Formula	Space group	Case	Theory	Remark	Result
the gas-phase silylation AlH(CH3)2 + Si2Cl6 → Al(SiCl3)(CH3)2 + SiHCl3	-	-	CCSD(T)//ωB97X-D3(BJ)	not checked against measurements	ΔH of reaction at 298 K -19.0 kJ/mol
Hf$_{0.5}$Zr$_{0.5}$O$_{2}$:Y (18.8 cat%) in the monoclinic P21/c phase with compensating V_O on 4.69% of sites	-	stress-free, one quasi-random Hf13Zr13Y6O61 cell	DFT-HSE06	-	mean static dielectric constant at fixed strain 17.3; smallest principal component of the clamped static dielectric tensor 15.5; intermediate principal clamped static permittivity ε^S 17.8; largest principal static ε$_{r}$ at constant strain 18.7
amorphous Al$_{2}$O$_{3}$ with 7.2×10¹⁴ OH/cm²	-	MoCl5 adsorbed on a full inhibitor layer of CF3C2H4SH (bound by CF3C2H4SH + OH* → C3H4SF3* + H2O; 2.7 per nm²), less one molecule per cell,, 1.11 nm² cell	transition-state theory on HSE06-D3(BJ)//r2SCAN+rVV10	not checked against measurements; one patch of a glass that a learned potential made; the slab has a lower form; with estimated vibrations	Arrhenius activation energy E$_{a}$,des for desorption of the intact molecule, T = 400 °C 1.93 eV; lg(k$_{des}$/s⁻¹), molecular desorption, T = 250 °C 0.8; lg(k$_{des}$/s⁻¹), molecular desorption, T = 400 °C 4.9; lg(k$_{des}$/s⁻¹), molecular desorption, T = 550 °C 7.6
wurtzite ZnO	P63mc	N on O's site next to a vacancy of O, charge 0, spin 1/2, about Cs symmetry, nucleus: N with 4 Zn at 1.87 to 1.96 Å, part of the defect, 4.55 Å from the atom with the most spin	PBEsol on HSE06 geometries	this charge is never the stable one	isotropic part of the nitrogen-14 hyperfine tensor 7.85 MHz; axial part b of the ¹⁴N hyperfine interaction (A∥ = a$_{iso}$ + 2b) 3.05 MHz; ¹⁴N nuclear quadrupole coupling constant 0.95 MHz; net spin within the atom's Voronoi cell 0.068 electrons
gaseous AlMe2(StBu)	-	name: (tert-butanethiolato)dimethylaluminium	ωB97M-V//ωB97X-D3(BJ)	-	energy of the optimised cation relative to the vertically ionised molecule -0.52 eV
the gas-phase dissociative ionization e⁻ + La(iPrCp)3 → La(iPrCp)2⁺ (rearranged) + iPrCp + 2 e⁻	-	-	ωB97M-V//ωB97X-D3(BJ)	not checked against measurements	thermochemical threshold at 0 K 8.52 eV
H-covered Ge(110)	-	reaction SiH4(g) + H* → SiH3* + H2(g) (exchange with a surface group; the molecule's Si atom gives one of its own H atoms to the leaving group, and takes the surface's) at a surface Ge atom, 1.36 nm² cell	ωB97M-V//r2SCAN+rVV10 with a CCSD(T) cluster correction	not checked against measurements; a lower path may exist	transition-state energy relative to the adsorbed state 2.54 eV; E$_{TS}$ relative to separated reactants 2.38 eV; reverse reaction barrier relative to the adsorbed product state 2.65 eV; overall barrier height, largest energy difference between any state and a later, higher one, counting desorption 2.54 eV
fluorite-type CoSi$_{2}$	Fm$\bar{3}$m, cubic	substitutional zirconium impurity at the cobalt site	DFT-PBEsol	not checked against measurements	defect relaxation volume 16.3 Å³; (dE_f/dε_∥)_min over orientations, (001) biaxial strain, tension positive -458 meV/%; largest (most positive or least negative) strain derivative of the formation energy among defect orientations, (001) biaxial tension -2 meV/%; strain derivative of the defect formation energy for uniaxial stress along [100] (tensile strain positive), minimum over defect orientations -142 meV/%; dE_f/dε for uniaxial stress ∥ [100] (ε > 0 in tension, max. over orientations) 141 meV/%